DFT results

When the Sc$_3$GeTe$_2$ (010) surface (space group C2/c) (12.0 Å slab) is calculated with r2SCAN+SOC, the D(E) averaged from about 0.2 eV below to about 0.2 eV above E$_F$ is 0.630 states/eV per atom.
We ran rev-vdW-DF2 on a Bi atom occupying a Nb lattice site in Nb$_3$Te$_4$ (space group P6$_3$/m) (substitution level 1/12) (remark: doubtful: it includes the strain energy of another functional's geometry) and found that its energy of substitution is 2.34 eV.
We ran DFT-PBEsol on a W atom occupying a Ta lattice site in a sheet of PtTa$_2$Se$_6$ (substitution level 1/6) (remark: doubtful) and found that its WF is 4.81 eV.
When a neutral Cu interstitial in wurtzite ZnS (space group P63mc) (36-atom cell, S-rich) is calculated with DFT-PBEsol, the ΔE$_f$ is 2.77 eV.
When a neutral vacancy on the vanadium sublattice (site 1 of 4) in V$_8$GaC$_4$ (space group P-1) (26-atom host supercell, chemical potentials taken from the elemental phases) is calculated with DFT-HSE06 (remark: doubtful: it includes the strain energy of another functional's geometry), the ΔE$_f$ is 4.04 eV.
We ran SevenNet-0 (machine-learned potential) on Bi substituting for Te (next to 2 Pb and 4 Sn) in PbSnSTe (space group P1) (1 in 8) and found that its energy of substitution is 0.89 eV.
We ran DFT-HSE06 on C49 hafnium digermanide and found that its D(E) averaged from about 0.2 eV below to about 0.2 eV above E$_F$ is 0.254 states/eV per atom.
We ran DFT-HSE06 on thallium trichlorostannate (TlSnCl$_3$) (space group R3c) and found that its calculated largest spacing between adjacent energy levels near the Fermi level is 4.050 eV and its calculated E$_{LUMO}$ − E$_{HOMO}$ is 4.050 eV.
We ran DFT-r2SCAN on the Zr$_4$RuRh (101) surface (space group P4/mmm) (12.5 Å slab) and found that its average nearest-neighbor distance is 2.719 angstrom, its vertical distance between the film's topmost and bottommost nuclei is 11.51 angstrom and its min. internuclear distance is 2.511 angstrom.
We ran HISS on neutral Sb on the Br site in Ca$_3$SbBr$_3$ (space group Pm-3m) (cell size N$_{atoms}$ = 28) (remark: doubtful) and found that its calculated largest spacing between adjacent energy levels near the Fermi level is 1.073 eV.
When the Ta$_3$Mo (001) surface (space group Pmma) (9.2 Å slab) is calculated with SCAN+rVV10, the WF is 4.93 eV.
When the ordered Cd$_{0.8}$Zn$_{0.2}$O (11-20) surface (space group R3m) (3.5 Å slab) is calculated with MACE-MPA-0 (machine-learned potential), the specific surface energy is 0.47 J m-2.
We ran r2SCAN+rVV10 on Rb$_2$CoNi$_2$S$_4$ (space group Fmmm) and found that its largest atomic spin magnetic moment is 1.070 μ_B.
When CsBrCl2 (space group P63/mmc) is calculated with DFT-r2SCAN, the heat of formation is -1.25 eV atom⁻¹.
We ran DFT-r2SCAN on the CrRu$_2$ (010) surface (space group Pnma) (4.0 Å slab) (remark: doubtful) and found that its magnetic moment is 0.68 Bohr magnetons per atom.
We ran DFT-HSE06 on the (11-20) surface of Ti3Pt2NiGe3 (space group P3m1) (8.2 Å film) (remark: doubtful: it includes the strain energy of another functional's geometry) and found that its specific surface energy is 2.21 J m-2.